Compound	Symmetry	Functional	Formation energy from the elements [eV/atom]
triclinic MgGa2Br8	P-1, triclinic	r2SCAN+rVV10	-1.13
trigonal strontium monohydride	P-3m1, trigonal	r²SCAN	-0.43
orthorhombic InSnCl3	Pnma, orthorhombic	r2SCAN+rVV10	-1.12
orthorhombic Li2PNS2	Cmc2_1, orthorhombic	r²SCAN	-1.00
ScTi4CN4	R-3m	r²SCAN	-1.81
cubic Ir2GaGe	Fm-3m, cubic	GGA-PBEsol	-0.17
rhombohedral AlBN2	R-3m, rhombohedral	HSE	-1.02
rhombohedral Ge4Te3S	R3m, rhombohedral	HSE	-0.06